Computed values

Aurivillius-phase strontium bismuth tantalate (space group #36), barium replacing strontium (Ba_Sr), best-case growth conditions for incorporation, μ_Ba = -5.74 eV and μ_Sr = -6.1 eV with the elemental standard states as zero by r2SCAN with HSE06 band edges (remark: not checked against measurements) => defect formation energy ΔHD,q (q = 0, EF = EV) 0.14 eV, defect formation energy with EF halfway between the VBM and CBM 0.14 eV
ordered In₀.₇₅Al₀.₂₅As (space group #215), bismuth replacing indium (Bi_In), ordered phase of the alloy, optimal growth conditions for incorporation, chemical potentials of 0 eV (Bi) and -0.64 eV (In) relative to their elemental references by r2SCAN+rVV10 with HSE06 band edges (remark: not checked against measurements) => defect formation energy ΔHD,q (q = +2, EF = EV) 0.37 eV, defect formation energy ΔHD,q (q = +1, EF = EV) 0.57 eV, defect formation energy ΔHD,q (q = 0, EF = EV) 1.24 eV, defect formation energy ΔHD,q (q = -1, EF = EV) 3.20 eV, defect formation energy with EF halfway between the VBM and CBM 1.09 eV
monoclinic hafnium oxide, arsenic replacing oxygen (As_O), 4e Wyckoff site, 3 Hf + 1 O neighbours, mean distance 2.19 Å, chemical potentials set to the elemental phases by HSE06 (remark: an unsure finite-size correction; not checked against measurements) => defect formation energy ΔHD,q (q = +7, EF = EV) -5.95 eV
B4C (space group Cm), interstitial Pt, in the growth that favours it most, with chemical potentials relative to the elements of -0.35 eV for Pt by r2SCAN with HSE06 band edges (remark: a lower state may be missing; an unsure finite-size correction; not checked against measurements) => defect formation energy ΔHD,q (q = +4, EF = EV) 6.12 eV, defect formation energy ΔHD,q (q = +3, EF = EV) 5.96 eV, defect formation energy ΔHD,q (q = +2, EF = EV) 5.54 eV, defect formation energy ΔHD,q (q = -4, EF = EV) 21.78 eV